{"compound": "4H-SiC", "space_group": "P63mc", "system": "Sc on Si's site next to a vacancy of C, 4H polytype, charge -2, spin 1/2, on the hexagonal site of C and the quasi-cubic site of Si, about Cs symmetry, nucleus: Si with 3 C at 1.90 to 1.95 Å, 2.73 Å from the atom with the most spin, mean of 2 alike", "method": "HSE", "remark": "the isotropic part lacks core polarization", "isotropic ²⁹Si hyperfine parameter A_iso [MHz]": -273, "anisotropic part b of the silicon-29 hyperfine interaction (where A∥ = a + 2b) [MHz]": -25.9}